Formula, Space group, System, Functional, Remark, Result
monoclinic Rh₄AlGaSi₄, "C2/m, monoclinic", -, GGA-PBEsol, -, density of states within about 0.4 eV of the Fermi level 0.244 states/eV per atom; shear modulus (Hill average) 61.40 GPa; Young's modulus (Hill average) 165.7 GPa; highest zone-centre vibration of the computed cell 415.9 cm⁻¹; energy of mixing from Rh2AlSi2 and Rh2GaSi2 in the P-3m1 structure 0.097 meV/atom; Poisson's ratio (Hill average) 0.350
tetragonal Sn₃PbS₈, "P422, tetragonal", -, SOGGA, -, density of states within about 0.4 eV of the Fermi level 0.071 states/eV per atom
CdHg3O4, Pm-3m, -, r2SCAN+SOC, -, density of states within about 0.4 eV of the Fermi level 0.266 states/eV per atom
monoclinic ScCuAl₂, "C2/m, monoclinic", -, optPBE-vdW, -, density of states within about 0.4 eV of the Fermi level 0.540 states/eV per atom
tetragonal YbCo₂, "I4₁/amd, tetragonal", -, r²SCAN, -, density of states within about 0.4 eV of the Fermi level 2.239 states/eV per atom; spin polarisation near the Fermi level -74.21 %; largest spin moment on one atom 1.716 μB
hexagonal TiAg, "P6̄m2, hexagonal", 1 + 1 superlattice, r²SCAN, -, "density of states within about 0.4 eV of the Fermi level 1.167 states/eV per atom; Drude plasma energy (mean over directions) 4.340 eV; Drude plasma energy (in the basal plane) 4.364 eV; Drude plasma energy (along c) 4.292 eV; resistivity times mean free path, ρλ (mean over directions) 8.681 10⁻¹⁶ Ω m²; resistivity times mean free path, ρλ (in the basal plane) 8.627 10⁻¹⁶ Ω m²"
Hf4Ge3C, Pm-3m, -, GGA-PBEsol, -, density of states within about 0.4 eV of the Fermi level 0.234 states/eV per atom; shear modulus (Hill average) 71.67 GPa; Young's modulus (Hill average) 184.4 GPa; highest zone-centre vibration of the computed cell 272.4 cm⁻¹; Poisson's ratio (Hill average) 0.287; longitudinal speed of sound in a polycrystal 4.641 km/s
Ti5NbC3, P31m, -, r2SCAN+SOC, -, density of states within about 0.4 eV of the Fermi level 0.746 states/eV per atom; energy of mixing from Nb2C and Ti2C in the P-3m1 structure 0.908 meV/atom
orthorhombic ScCoC₂, "Amm2, orthorhombic", -, r²SCAN, -, density of states within about 0.4 eV of the Fermi level 0.400 states/eV per atom
orthorhombic HfRuSi, "Pnma, orthorhombic", -, r²SCAN, "doubtful: the average over energy may be far from the value at the Fermi level itself, and can even change the other way", density of states within about 0.4 eV of the Fermi level 0.356 states/eV per atom
Sr4Cd4SiGe3, I4mm, -, r²SCAN, -, density of states within about 0.4 eV of the Fermi level 0.202 states/eV per atom
rhombohedral ordered Ge₀.₅Si₅.₅C, "R3m, rhombohedral", -0.8% uniaxial strain along [0001], GGA-PBEsol, -, "density of states within about 0.4 eV of the Fermi level 0.124 states/eV per atom; energy relative to the unstrained cell 0.759 meV/atom; uniaxial stress, positive in tension -1.751 GPa"
tetragonal BaAgO₂, "P4/mmm, tetragonal", -, r²SCAN, -, density of states within about 0.4 eV of the Fermi level 0.171 states/eV per atom
TiRh, Cmcm, on the lattice of VRh, HSEsol, -, density of states within about 0.4 eV of the Fermi level 0.564 states/eV per atom
tetragonal Cu₈Ge, "I4/mmm, tetragonal", -, LDA, -, density of states within about 0.4 eV of the Fermi level 0.300 states/eV per atom
monoclinic Sc₄HfTiIr₆, "C2/m, monoclinic", -1% biaxial strain in the (100) plane, GGA-PBEsol, -, "density of states within about 0.4 eV of the Fermi level 0.512 states/eV per atom; energy relative to the unstrained cell 3.512 meV/atom; mean in-plane stress, positive in tension -3.313 GPa"
hexagonal Ti₂NbC₂Si, "P6₃mc, hexagonal", -, HSE, -, density of states within about 0.4 eV of the Fermi level 0.247 states/eV per atom
rock-salt TiC, Fm-3m, -, BLYP, -, density of states within about 0.4 eV of the Fermi level 0.161 states/eV per atom
tetragonal palladium tetrachloride (PdCl₄), "I4₁md, tetragonal", -, r2SCAN+SOC, -, density of states within about 0.4 eV of the Fermi level 0.704 states/eV per atom
tetragonal Ti₂Nb₄Ni₅Ru, "I4mm, tetragonal", -, r²SCAN, -, density of states within about 0.4 eV of the Fermi level 0.874 states/eV per atom; highest zone-centre vibration of the computed cell 344.5 cm⁻¹
orthorhombic InAlGa₂P₂Bi₂, "Amm2, orthorhombic", -, WC, -, density of states within about 0.4 eV of the Fermi level 0.111 states/eV per atom
tetragonal AuAgIn₄, "P4/mmm, tetragonal", -, HISS, -, density of states within about 0.4 eV of the Fermi level 0.281 states/eV per atom
Al2In2N2PAs, Pmm2, -, LDA, -, density of states within about 0.4 eV of the Fermi level 0.158 states/eV per atom; highest zone-centre vibration of the computed cell 591.7 cm⁻¹
monoclinic Na₄Ni₃Pd₃, "Cm, monoclinic", -, SOGGA, -, density of states within about 0.4 eV of the Fermi level 1.089 states/eV per atom; spin polarisation near the Fermi level -43.05 %; largest spin moment on one atom 0.547 μB; energy of mixing from Na2Pd3 and Na2Ni3 in the Immm structure -7.923 meV/atom